Q: What does HISS give for orthorhombic B4OsPu (Cmmm) (remark: not the ground state)?
A: The magnetic moment is 0.83 μB/atom.

Q: What does SevenNet-0 (machine-learned potential) give for orthorhombic BO2SeY (Cmc21)?
A: The formation energy is -2.52 eV/atom.

Task: estimate the DFT-r2SCAN result for a neutral Te vacancy (site 2 of 2) in trigonal Pt3S3SeTe2 (P3m1) (36-atom cell, chemical potentials of the pure elements) (remark: doubtful: it includes the strain energy of another functional's geometry).
Answer: formation energy 1.40 eV

Q: What does PBEsol+D3(BJ)-ATM give for tetragonal N2TeU2(101) surface (I4/mmm) (thickness t = 3.7 Å)?
A: The surface energy is 1.73 J/m2.

Q: What does DFT-HSE06 give for orthorhombic GeSi2Sn (Ama2)?
A: The theoretical band gap is 0.00 eV.

Q: What does r²SCAN-L give for NbV5C4 (P4/m)?
A: The formation energy is -0.32 eV/atom.

Task: estimate the DFT-HSE06 result for a (100) slab of orthorhombic cesium calcium bromide (CsCaBr3) (Cmcm) (thickness t = 4.3 Å).
Answer: ionization potential 7.68 eV

Task: estimate the DFT-r2SCAN result for Ga substituting for Si (site 6 of 9) in monoclinic C2Ge5Si9 (Cm) (1 in every 27 substituted).
Answer: lattice constant a 6.475 Å, lattice constant b 3.740 Å, lattice constant c 24.68 Å, mean distance from the doped site to its 4 nearest neighbours 2.347 Å and change in volume per atom 0.206 %